Computed values

Crystal, Symmetry, System, Theory, Result
Zn2PbO4, Cmmm, -, WC, DOS near E_F (about ±0.2 eV) 0.097 states/eV per atom
CaSnO3, Cmcm, -, DFT-r2SCAN, computed smallest valence-to-conduction band gap at the same k-point 3.287 eV
BaSrCa2P2O, I4mm, uniaxial [001] strain of +0.5%, TM, computed bandgap energy 0.80 eV
Sc2RuAl, Fm-3m, -, DFT-PBEsol, C44 54.75 GPa; Poisson's ratio (Hill) 0.342; longitudinal sound speed in the polycrystalline material 5.809 km/s; transverse elastic wave velocity in the polycrystal 2.845 km/s; Debye temperature from elastic wave velocities 367.8 K
Mg2Zr2Zn, I4/mmm, -, DFT-r2SCAN, unit-cell edge length a 3.164 angstrom; length of lattice vector c 20.57 angstrom; density 4.782 g/cm^3; average nearest-neighbor distance ⟨d_NN⟩ 2.979 angstrom
Ti3InN2, P6_3/mmc, -, DFT-PBEsol, heat of formation -1.45 eV/atom
Mg2CuInSe4, I-42m, -, GW (G₀W₀@HSE06), computed smallest valence-to-conduction band gap at the same k-point 1.995 eV
NaYRuH6, F-43m, -, DFT-r2SCAN, heat of formation -0.60 eV/atom